Simulation summary

## Cu3AsS4 (space group I-42m), Mg substituting for Cu (site 1 of 2), 1 in 15
GGA-PBEsol results
electronic density of states near the Fermi level (within about 0.4 eV): 0.275 states/eV per atom

## cubic Nb-Fe-Ir-Al compound NbFeIrAl (space group F-43m, No. 216), neutral point defect V(Ir), periodic cell with 32 atoms
r²SCAN results
electronic density of states near the Fermi level (within about 0.4 eV): 0.467 states/eV per atom
spin polarisation near the Fermi level: 41.93 %
net magnetic moment of the simulation cell (spin only): 5.011 μ_B
largest atomic spin magnetic moment: 1.607 μ_B